DFT results

LaI3 (Cmcm), holes by HSE06 + SOC => thermopower S with 1e+18 carriers/cm³ at 300 K 447 μV/K, thermopower S with 1e+19 carriers/cm³ at 300 K 256 μV/K, thermopower S with 1e+20 carriers/cm³ at 300 K 98 μV/K, thermopower S with 1e+21 carriers/cm³ at 300 K 30 μV/K
InYS2 (R3m, no. 160), free holes by r2SCAN + SOC => thermopower S with 1e+18 carriers/cm³ at 300 K 374 μV/K, thermopower S with 1e+19 carriers/cm³ at 300 K 186 μV/K, thermopower S with 1e+20 carriers/cm³ at 300 K 56 μV/K
CaCrO4 (calcium chromate) (I41/amd, no. 141), electrons in the conduction band by r2SCAN + SOC => thermopower S with 1e+18 carriers/cm³ at 300 K -538 μV/K, thermopower S with 1e+19 carriers/cm³ at 300 K -341 μV/K, thermopower S with 1e+20 carriers/cm³ at 300 K -158 μV/K, thermopower S with 1e+21 carriers/cm³ at 300 K -45 μV/K
NH4BPO4F (P213, no. 198), electrons in the conduction band by HSE06 + SOC => thermopower S with 1e+18 carriers/cm³ at 300 K -420 μV/K, thermopower S with 1e+19 carriers/cm³ at 300 K -227 μV/K, thermopower S with 1e+20 carriers/cm³ at 300 K -74 μV/K
low-temperature monoclinic BaBiO3 (P21/c), holes by HSE06 + SOC => thermopower S with 1e+18 carriers/cm³ at 300 K 628 μV/K, thermopower S with 1e+19 carriers/cm³ at 300 K 430 μV/K, thermopower S with 1e+20 carriers/cm³ at 300 K 233 μV/K, thermopower S with 1e+21 carriers/cm³ at 300 K 62 μV/K
Rb2C6O4Br2·2H2O (P21/c, no. 14), free holes by HSE06 + SOC => thermopower S with 1e+18 carriers/cm³ at 300 K 739 μV/K, thermopower S with 1e+19 carriers/cm³ at 300 K 541 μV/K, thermopower S with 1e+20 carriers/cm³ at 300 K 342 μV/K, thermopower S with 1e+21 carriers/cm³ at 300 K 140 μV/K
MgCaBaP2 (Cmc21, no. 36), free holes by HSE06 + SOC => thermopower S with 1e+18 carriers/cm³ at 300 K 435 μV/K, thermopower S with 1e+19 carriers/cm³ at 300 K 243 μV/K, thermopower S with 1e+20 carriers/cm³ at 300 K 98 μV/K, thermopower S with 1e+21 carriers/cm³ at 300 K 29 μV/K
CaPO3F·2H2O (P-1), electrons by r2SCAN + SOC => thermopower S with 1e+18 carriers/cm³ at 300 K -412 μV/K, thermopower S with 1e+19 carriers/cm³ at 300 K -221 μV/K, thermopower S with 1e+20 carriers/cm³ at 300 K -72 μV/K
Sb2OSeS (C2/m, no. 12), electrons in the conduction band by HSE06 + SOC => thermopower S with 1e+18 carriers/cm³ at 300 K -473 μV/K, thermopower S with 1e+19 carriers/cm³ at 300 K -282 μV/K, thermopower S with 1e+20 carriers/cm³ at 300 K -121 μV/K, thermopower S with 1e+21 carriers/cm³ at 300 K -17 μV/K
PtSrGe (P213, no. 198), free holes by HSE06 + SOC => thermopower S with 1e+18 carriers/cm³ at 300 K 6 μV/K, thermopower S with 1e+19 carriers/cm³ at 300 K 6 μV/K, thermopower S with 1e+20 carriers/cm³ at 300 K 7 μV/K, thermopower S with 1e+21 carriers/cm³ at 300 K 7 μV/K
Y4SnTe4 (C2/m), holes by HSE06 + SOC => thermopower S with 1e+18 carriers/cm³ at 300 K -37 μV/K, thermopower S with 1e+19 carriers/cm³ at 300 K -36 μV/K, thermopower S with 1e+20 carriers/cm³ at 300 K 0 μV/K, thermopower S with 1e+21 carriers/cm³ at 300 K 16 μV/K
SrLu2O4 (strontium lutetium oxide) (Cmcm, no. 63), electrons in the conduction band by r2SCAN + SOC => thermopower S with 1e+18 carriers/cm³ at 300 K -448 μV/K, thermopower S with 1e+19 carriers/cm³ at 300 K -254 μV/K, thermopower S with 1e+20 carriers/cm³ at 300 K -93 μV/K, thermopower S with 1e+21 carriers/cm³ at 300 K -22 μV/K
AlMoB MAB phase, free holes by HSE06 + SOC => thermopower S with 1e+18 carriers/cm³ at 300 K -11 μV/K, thermopower S with 1e+19 carriers/cm³ at 300 K -12 μV/K, thermopower S with 1e+20 carriers/cm³ at 300 K -12 μV/K, thermopower S with 1e+21 carriers/cm³ at 300 K -16 μV/K
AgAuS (P21/m), electrons by HSE06 + SOC => thermopower S with 1e+18 carriers/cm³ at 300 K -300 μV/K, thermopower S with 1e+19 carriers/cm³ at 300 K -127 μV/K, thermopower S with 1e+20 carriers/cm³ at 300 K -35 μV/K
SrNaP (P-62m, no. 189), free holes by HSE06 + SOC => thermopower S with 1e+18 carriers/cm³ at 300 K 440 μV/K, thermopower S with 1e+19 carriers/cm³ at 300 K 247 μV/K, thermopower S with 1e+20 carriers/cm³ at 300 K 89 μV/K, thermopower S with 1e+21 carriers/cm³ at 300 K 82 μV/K
NaPdPS4 (I4/mcm), electrons by HSE06 + SOC => thermopower S with 1e+18 carriers/cm³ at 300 K -540 μV/K, thermopower S with 1e+19 carriers/cm³ at 300 K -344 μV/K, thermopower S with 1e+20 carriers/cm³ at 300 K -165 μV/K, thermopower S with 1e+21 carriers/cm³ at 300 K -44 μV/K